rev-vdW-DF2//r2SCAN+rVV10 run on pristine Mo(110), reaction Al(iBu)3 → Al(iBu)2* + iBu* (Al(iBu)3 = triisobutylaluminium), 1.54 nm² of surface per supercell (remark: not checked against measurements) finished: ΔE_rxn (separated reactants → adsorbed products) = -3.26 eV
r2SCAN+rVV10 run on W ad-cluster of 5 atoms on Cu(111), before reaction with the surface (remark: this method missed its lab check) finished: energy of the heaped or upright form less the flat-lying form = -0.59 eV